* GdSiO (C2/m, #12), -1% uniaxial strain along [11-20]: GGA-PBEsol average volume per atom 17.3 Å³/atom
* RbK₃Se₂ (P-4m2, #115): GGA-PBEsol me* 0.31 m_e
* Pd₅In (P2/m, #10): DFT-LDA near-Fermi-level density of states (DOS, window half-width ≈ 0.4 eV) 0.908 states/eV per atom
* Cd₄SeTe₃ (Pm, #6), -0.5% biaxial strain in the (001) plane: HSE largest Te–ligand distance in the first coordination shell 2.861 Å, perpendicular strain ε⊥ along the (001) normal 0.497 %
* TiIrCu₄ (F-43m, #216): HSE near-Fermi-level density of states (DOS, window half-width ≈ 0.2 eV) 0.661 states/eV per atom
* TiAl3-type Pd₃In (I4/mmm, #139), at 7.5 GPa: r²SCAN lowest optical-branch frequency at the BZ center (negative for an imaginary mode) 146.7 cm^-1
* RbGaGeCl₆ (P312, #149): r²SCAN ε∞ (isotropic average) 2.984, directionally averaged long-wavelength refractive index 1.727
* Sn₃As₂SeS₅ (P1, #1), -0.5% biaxial strain in the (010) plane: PET-OMAD-S (machine-learned potential) (remark: without LO-TO splitting) highest-frequency Γ mode without LO–TO splitting 340 cm^-1